{"formula": "LaPd6Bi", "sg": "P4/mmm", "xc": "r2SCAN", "shear modulus G [GPa]": 42.3, "E-modulus [GPa]": 114, "Poisson ratio": 0.35, "ρ [g/cc]": 11.4, "K [GPa]": 128, "elastic anisotropy (universal index)": 0.18}
{"formula": "libethenite-type Co2(PO4)(OH)", "xc": "r²SCAN+U", "shear modulus G [GPa]": 40.6, "E-modulus [GPa]": 106, "Poisson ratio": 0.31, "ρ [g/cc]": 3.77, "K [GPa]": 90.2, "elastic anisotropy (universal index)": 0.61}
{"formula": "Pb3(SeO3)2Cl2", "sg": "C2/c", "xc": "r2SCAN", "shear modulus G [GPa]": 18.1, "E-modulus [GPa]": 45.4, "Poisson ratio": 0.26, "ρ [g/cc]": 6.35, "K [GPa]": 27.3, "elastic anisotropy (universal index)": 1.2}
{"formula": "Ba2Sn8Bi", "sg": "P-1", "xc": "r2SCAN", "shear modulus G [GPa]": 18.3, "E-modulus [GPa]": 47.5, "Poisson ratio": 0.30, "ρ [g/cc]": 6.86, "K [GPa]": 38.3, "elastic anisotropy (universal index)": 0.43}
{"formula": "Fe3TiSn2(PO4)6", "sg": "R3", "xc": "r²SCAN+U", "shear modulus G [GPa]": 44.9, "E-modulus [GPa]": 109, "Poisson ratio": 0.21, "ρ [g/cc]": 3.66, "K [GPa]": 54.8, "elastic anisotropy (universal index)": 0.78}
{"formula": "Sc3P2S", "sg": "P-3m1", "xc": "r2SCAN", "shear modulus G [GPa]": 72.3, "E-modulus [GPa]": 175, "Poisson ratio": 0.21, "ρ [g/cc]": 3.43, "K [GPa]": 101, "elastic anisotropy (universal index)": 0.25}
{"formula": "FeCu3", "sg": "P4/mmm", "xc": "r2SCAN", "shear modulus G [GPa]": 63.7, "E-modulus [GPa]": 169, "Poisson ratio": 0.33, "ρ [g/cc]": 8.80, "K [GPa]": 161, "elastic anisotropy (universal index)": 2.0}
{"formula": "Tb2ReB6", "sg": "Pbam", "xc": "r2SCAN", "shear modulus G [GPa]": 190, "E-modulus [GPa]": 440, "Poisson ratio": 0.16, "ρ [g/cc]": 9.61, "K [GPa]": 213, "elastic anisotropy (universal index)": 0.05}
{"formula": "CaInBi2", "sg": "P4/mmm", "xc": "r²SCAN+rVV10", "shear modulus G [GPa]": 13.4, "E-modulus [GPa]": 36.7, "Poisson ratio": 0.37, "ρ [g/cc]": 8.24, "K [GPa]": 45.7, "elastic anisotropy (universal index)": 0.47}
{"formula": "BaAu2S2", "sg": "I4_1/amd", "xc": "r²SCAN+rVV10", "shear modulus G [GPa]": 10.9, "E-modulus [GPa]": 30.2, "Poisson ratio": 0.38, "ρ [g/cc]": 7.52, "K [GPa]": 40.5, "elastic anisotropy (universal index)": 5.9}
{"formula": "YMgIr2Ga2", "sg": "P-3m1", "xc": "r2SCAN", "shear modulus G [GPa]": 61.0, "E-modulus [GPa]": 157, "Poisson ratio": 0.28, "ρ [g/cc]": 10, "K [GPa]": 114, "elastic anisotropy (universal index)": 1.0}
{"formula": "BaV(PO4)2", "sg": "C2/m", "xc": "r²SCAN+U", "shear modulus G [GPa]": 46.6, "E-modulus [GPa]": 114, "Poisson ratio": 0.23, "ρ [g/cc]": 3.86, "K [GPa]": 60.8, "elastic anisotropy (universal index)": 0.68}
{"formula": "C6H11N2O4P", "sg": "P-1", "xc": "r²SCAN+rVV10", "shear modulus G [GPa]": 6.7, "E-modulus [GPa]": 17.1, "Poisson ratio": 0.27, "ρ [g/cc]": 1.60, "K [GPa]": 9.7, "elastic anisotropy (universal index)": 4.4}
{"formula": "CuMgGe2O6", "sg": "C2/c", "xc": "r2SCAN", "shear modulus G [GPa]": 37.2, "E-modulus [GPa]": 100, "Poisson ratio": 0.35, "ρ [g/cc]": 4.96, "K [GPa]": 96.5, "elastic anisotropy (universal index)": 11}
{"formula": "AgRhSe4", "sg": "P2/m", "xc": "r2SCAN", "shear modulus G [GPa]": 30.7, "E-modulus [GPa]": 75.7, "Poisson ratio": 0.23, "ρ [g/cc]": 6.65, "K [GPa]": 44.3, "elastic anisotropy (universal index)": 0.89}
{"formula": "BaAgF6", "sg": "P-1", "xc": "r2SCAN", "shear modulus G [GPa]": 21.9, "E-modulus [GPa]": 56.1, "Poisson ratio": 0.28, "ρ [g/cc]": 5.17, "K [GPa]": 40.9, "elastic anisotropy (universal index)": 1.5}
{"formula": "Er10Mn13C18", "sg": "I-43m", "xc": "r2SCAN", "shear modulus G [GPa]": 103, "E-modulus [GPa]": 251, "Poisson ratio": 0.22, "ρ [g/cc]": 8.46, "K [GPa]": 151, "elastic anisotropy (universal index)": 0.12}
{"formula": "GaSnSe", "sg": "R-3m", "xc": "r²SCAN+rVV10", "shear modulus G [GPa]": 13.6, "E-modulus [GPa]": 35.0, "Poisson ratio": 0.29, "ρ [g/cc]": 5.26, "K [GPa]": 27.0, "elastic anisotropy (universal index)": 0.24}
{"formula": "Ni3MnSe4", "sg": "P-43m", "xc": "r2SCAN", "shear modulus G [GPa]": 20.6, "E-modulus [GPa]": 52.8, "Poisson ratio": 0.28, "ρ [g/cc]": 5.86, "K [GPa]": 40.0, "elastic anisotropy (universal index)": 0.02}
{"formula": "V2CrRh", "sg": "P4/mmm", "xc": "r2SCAN", "shear modulus G [GPa]": 89.5, "E-modulus [GPa]": 226, "Poisson ratio": 0.26, "ρ [g/cc]": 8.11, "K [GPa]": 157, "elastic anisotropy (universal index)": 0.07}
{"formula": "TiTa3Nb2", "sg": "Cmmm", "xc": "r2SCAN", "shear modulus G [GPa]": 43.0, "E-modulus [GPa]": 119, "Poisson ratio": 0.38, "ρ [g/cc]": 12, "K [GPa]": 169, "elastic anisotropy (universal index)": 0.03}
{"formula": "Sc3MgCu4", "sg": "R-3m", "xc": "r2SCAN", "shear modulus G [GPa]": 47.4, "E-modulus [GPa]": 121, "Poisson ratio": 0.28, "ρ [g/cc]": 5.19, "K [GPa]": 90.5, "elastic anisotropy (universal index)": 0.25}
{"formula": "Hf3RhO", "sg": "Cmcm", "xc": "r2SCAN", "shear modulus G [GPa]": 85.5, "E-modulus [GPa]": 222, "Poisson ratio": 0.30, "ρ [g/cc]": 13.4, "K [GPa]": 181, "elastic anisotropy (universal index)": 0.21}
{"formula": "Ca2AgIn", "sg": "Pmma", "xc": "r2SCAN", "shear modulus G [GPa]": 11.6, "E-modulus [GPa]": 31.6, "Poisson ratio": 0.37, "ρ [g/cc]": 4.72, "K [GPa]": 39.2, "elastic anisotropy (universal index)": 22}
{"formula": "Mg8Sn3Ge", "sg": "Pm-3m", "xc": "r2SCAN", "shear modulus G [GPa]": 39.0, "E-modulus [GPa]": 92.0, "Poisson ratio": 0.18, "ρ [g/cc]": 3.49, "K [GPa]": 48.1, "elastic anisotropy (universal index)": 0.02}
{"formula": "Hf4GaSnN2", "sg": "P-6m2", "xc": "r2SCAN", "shear modulus G [GPa]": 97.3, "E-modulus [GPa]": 244, "Poisson ratio": 0.26, "ρ [g/cc]": 12.1, "K [GPa]": 166, "elastic anisotropy (universal index)": 0.12}
{"formula": "TiRhPtGa", "sg": "I-4m2", "xc": "r2SCAN", "shear modulus G [GPa]": 82.9, "E-modulus [GPa]": 220, "Poisson ratio": 0.33, "ρ [g/cc]": 11.9, "K [GPa]": 216, "elastic anisotropy (universal index)": 1.1}
{"formula": "La3Ir2PtZn3", "sg": "P-62m", "xc": "r2SCAN", "shear modulus G [GPa]": 29.4, "E-modulus [GPa]": 80.0, "Poisson ratio": 0.36, "ρ [g/cc]": 10.4, "K [GPa]": 94.5, "elastic anisotropy (universal index)": 0.62}
{"formula": "FeTa2F12", "sg": "P-1", "xc": "r²SCAN+U+rVV10", "shear modulus G [GPa]": 14.9, "E-modulus [GPa]": 36.8, "Poisson ratio": 0.24, "ρ [g/cc]": 5.36, "K [GPa]": 23.0, "elastic anisotropy (universal index)": 0.82}
{"formula": "Ti4MnRu5", "sg": "P4/mmm", "xc": "r2SCAN", "shear modulus G [GPa]": 111, "E-modulus [GPa]": 284, "Poisson ratio": 0.28, "ρ [g/cc]": 8.72, "K [GPa]": 216, "elastic anisotropy (universal index)": 0.19}
{"formula": "sulfohalite (Na6(SO4)2ClF)", "observed": "density = 2.5 g/cm³ (sulphohalite)", "xc": "r2SCAN", "shear modulus G [GPa]": 29.9, "E-modulus [GPa]": 73.9, "Poisson ratio": 0.24, "ρ [g/cc]": 2.53, "K [GPa]": 46.8, "elastic anisotropy (universal index)": 0.01}
{"formula": "HfTa2C3", "sg": "Immm", "xc": "r2SCAN", "shear modulus G [GPa]": 224, "E-modulus [GPa]": 542, "Poisson ratio": 0.21, "ρ [g/cc]": 13.9, "K [GPa]": 309, "elastic anisotropy (universal index)": 0.14}